Compound  System  Method  Remark  Result
cubic yttrium(III) oxide  Cu interstitial  r2SCAN with HSE06 band edges  a lower state may be missing; the carriers may be the host's own; a charge may not be stable; a further charge may be stable  max. stable charge state q 3 e
the gas-phase dissociation SiF(OMe)3 → Si(OMe)3 + F  -  PBE0-D3(BJ)//ωB97X-D3(BJ)  not checked against measurements  BDE at 0 K 6.79 eV
substitutional tin (Sn_In) with additional hydrogen near the a-HfO2/a-In2O3 heterointerface  3.0 Å deep in a-In2O3, measured from interface 1  HSE06  one site in one model  total spin magnetisation in charge state +2 0.00 μ_B
one Mn atom on a substrate-free 1T-ZrS2 single layer with an isolated S vacancy in the upper atomic plane of S  -  rev-vdW-DF2 on r2SCAN+rVV10 geometries  the same calculation in r2SCAN+rVV10 missed its lab check; a site away from the opening is lower  adsorption energy at the most stable site, relative to the isolated atom (positive = bound) 3.26 eV; relative energy of the deepest site (zero: adatom on pristine sheet) -0.31 eV
a parallel bilayer of InSe in AbbA BccB stacking  at +2% biaxial strain, sites lettered from the bottom, anions in capitals  rev-vdW-DF2  not checked against measurements; sensitive to the choice of valence shells  vdW gap d_vdW (atomic plane to atomic plane) 2.971 Å
gaseous AlCpI2  10 Pa in 100 Pa of N2  unimolecular rate theory on r2SCAN-D4//PBE0-D3(BJ)  the same calculation in ωB97M-V missed its lab check on main-group rates  log10 of an upper bound on the total one-step unimolecular decomposition rate in s⁻¹ at 100 °C -22.3; log10 of an upper bound on the total one-step unimolecular decomposition rate in s⁻¹ at 200 °C -13.4; log10 of an upper bound on the total one-step unimolecular decomposition rate in s⁻¹ at 300 °C -7.7; log10 of an upper bound on the total one-step unimolecular decomposition rate in s⁻¹ at 400 °C -3.6; temperature at which the upper bound on the total single-step unimolecular decomposition rate constant reaches 0.01 s⁻¹ 450 °C
polar orthorhombic Hf0.5Zr0.5O2 (space group 29) with cation-site Co at 3.12% and compensating O vacancies on 1.56% of the O sublattice  zero stress, single Zr16Hf15CoO63 SQS, single domain, axis 1 ∥ long axis, axis 3 ∥ P (fluorite reference)  r2SCAN  not checked against measurements  stiffness matrix element C44 84 GPa; stiffness matrix element C55 79 GPa; stiffness matrix element C66 117 GPa
isolated neutral Mg–Re diatomic system  zero of energy at infinitely separated atoms, lowest electronic state obtained  scalar-relativistic Hartree-Fock  not checked against measurements; lacks spin-orbit coupling, which matters here  pair potential V(r) at r = 0.9 Å 171.9 eV; pair potential V(r) at r = 1 Å 113.7 eV; pair potential V(r) at r = 1.1 Å 76.03 eV; pair potential V(r) at r = 1.2 Å 50.83 eV; pair potential V(r) at r = 1.3 Å 34.63 eV; pair potential V(r) at r = 1.4 Å 24.39 eV